At the PBEsol level, Ge3 Nb2 Si1 Ta4 Zr2 in I4mm shows a density of states within about 0.4 eV of the Fermi level of 0.462 states/eV per atom and an energy of mixing from ZrNbTa2Ge2 and ZrNbTa2Si2 in the P4mm structure of -3.355 meV/atom. At the r2SCAN level, ZnAlGaSe2S2 in P222 shows a bulk modulus of 55 GPa. According to LDA, a 2D form of Ge1 S2 Se4 Sn2 has an electron affinity of 5.76 eV. According to LDA, Sc3 Te4(110) surface in C2/m (film 3.9 angstroms in thickness) (remark: doubtful) has a work function of 4.17 eV. At the HISS level, the (110) surface of NaLiZnSe2 in C2/m (15.2 Å film) shows a calculated smallest direct gap of 3.166 eV. According to r2SCAN, the neutral V_Mo defect in Mo1 Ta2 in P-3m1 (periodic cell with 36 atoms) has a density of states within about 0.4 eV of the Fermi level of 1.006 states/eV per atom. According to HSE06+D3(BJ), Br1 Ca4 Cl3 F2 H2 in Fmm2 has a shear modulus (Hill average) of 28.74 GPa, a Young's modulus (Hill average) of 72.42 GPa, a highest zone-centre vibration of the computed cell of 1046 cm⁻¹, an energy of mixing from Ca2HFBr2 and Ca2HFCl2 in the P-4m2 structure of 6.791 meV/atom and a Poisson's ratio (Hill average) of 0.260. At the PBEsol level, a (010) surface slab of Ga2 Nb3 Ti1 (approximately 13 Å thick, indexed in the unit cell of the ordered structure) shows a lattice constant a of 3.561 Å, a lattice constant b of 4.212 Å, a mean distance to the nearest neighbour of 2.739 Å and a height between the outermost atoms of 10.68 Å. According to MACE-MPA-0 (machine-learned potential), Cu2 P1 in Fm-3m has a formation energy of -0.09 eV/atom. According to PBEsol+DMFT, the (110) surface of Pd8Si2S in C2/m (7.6 Å film) has a largest lasting moment of a d shell in the paramagnet of 0.027 μB, a largest instantaneous moment of a d shell of 0.739 μB and a mass enhancement of the quasiparticles of 1.036. According to HISS, Br1 Cu1 O2(11-20) surface in R-3m (film 4.7 angstroms in thickness) has a magnetic moment of 0.33 μB/atom. At the PBEsol level, the As_Ge defect in Al3 Au4 Ge1 Sr2 in P-4m2 (1 out of 4) shows a substitution energy of 0.05 eV. According to LDA, Hf2 S10 Ta1 Zr2 in P-3m1 has a density of states within about 0.4 eV of the Fermi level of 0.204 states/eV per atom. At the HSE06 level, the neutral Al_Hf defect in Al1 Au1 Hf1 in P31m (periodic cell with 27 atoms) shows a density of states within about 0.4 eV of the Fermi level of 0.227 states/eV per atom. At the optB88-vdW level, Ge1 Ir1 Y1 in Pnma (remark: doubtful: it includes the strain energy of another functional's geometry) shows a formation energy of -0.95 eV/atom. According to HSE06, Cu1 S1 Sc1 Se2 Sr1 in Cmcm has a calculated band gap of 1.65 eV.